DFT results

Formula	Case	Theory	Remark	Result
a free-standing (111) film of 5 cation layers cut from polar orthorhombic (Pca21) HfO2	polar axis c, with 2 × (F⁻ added on the positive face and O replaced by F on the negative face) per 45 Å² cell	r2SCAN+rVV10	not checked against measurements	mean bond length of fluorine with 2 cation neighbours on the positively polarised face 2.15 Å; mean QTAIM charge of F with 2 nearest-neighbour cations at the polarisation's positive face -0.78 e; mean bond length of oxygen with 3 cation neighbours on the positively polarised face 2.15 Å; mean QTAIM charge of O with 3 nearest-neighbour cations at the polarisation's positive face -1.32 e; mean bond length of oxygen with 4 cation neighbours on the positively polarised face 2.17 Å; mean QTAIM charge of O with 4 nearest-neighbour cations at the polarisation's positive face -1.33 e
free-standing (001) slab of polar orthorhombic (Pca21) Hf0.5Zr0.5O2 with 6 cation layers	c is the polar axis, cation planes alternate between Hf and Zr, top and bottom surfaces each have 1 O replaced by 1 × 2 F per cell (26 Å²), face names follow the as-cut polarization	r2SCAN+rVV10	not checked against measurements; the film left that phase as it relaxed, and what it became depends on the search	mean bond length of fluorine with 2 cation neighbours on the positively polarised face 2.09 Å; mean QTAIM charge of F with 2 nearest-neighbour cations at the polarisation's positive face -0.75 e; mean bond length of oxygen with 2 cation neighbours on the positively polarised face 1.96 Å; mean QTAIM charge of O with 2 nearest-neighbour cations at the polarisation's positive face -1.17 e; mean bond length of oxygen with 3 cation neighbours on the positively polarised face 2.14 Å; mean QTAIM charge of O with 3 nearest-neighbour cations at the polarisation's positive face -1.33 e